DFT results

Formula & Space group & Case & Theory & Result \\
\hline
Ta2TiCN2 & Ama2 & - & SevenNet-l3i5 (machine-learned potential) & lowest Γ-point phonon frequency excluding acoustic modes (imaginary reported as negative) 102.3 1/cm \\
MgScIrSn & F-43m & - & TASK & harmonic mean of the directional hole effective masses 0.352 m₀ \\
RbMgCl3 & Pm-3m & +1% biaxial strain in the (110) plane & r2SCAN & static dielectric constant ε_0 9.0 \\
SrInAlTe4 & P4/nbm & on the lattice of BaInAlTe4 & r2SCAN & theoretical minimum direct band gap 1.416 eV \\